According to r2SCAN meta-GGA, TlSr$_{2}$NbO$_{6}$ (P2$_{1}$/c, no. 14) has a mean phonon frequency (Tl) of 120 cm-1, a mean phonon frequency (Sr) of 130 cm-1, a mean phonon frequency (Nb) of 246 cm-1 and a mean phonon frequency (O) of 368 cm-1.
At the DFT (PBEsol) level, Fe$_{5}$Pt$_{3}$ (Cmmm, no. 65) shows a resistivity at 300 K (a) of 6.3 μΩ cm, a resistivity at 300 K (b) of 5.3 μΩ cm and a resistivity at 300 K (c) of 5.2 μΩ cm.
According to r2SCAN+U, TaV$_{2}$O$_{6}$ (Amm2, no. 38) has a highest mode slope of 2.6 cm-1/GPa, a highest mode Gruneisen parameter of 0.67, a least Gruneisen parameter of modes from 50 cm-1 of -4.0 and a bulk modulus of 212 GPa.
At the r2SCAN meta-GGA level, Ti$_{2}$FeNiSb$_{2}$ (R3m, no. 160) (T/K = 300) shows a frequency below which heat is carried in 100 nm grains (50%) of 94 cm-1 and a frequency below which heat is carried in 100 nm grains (90%) of 159 cm-1.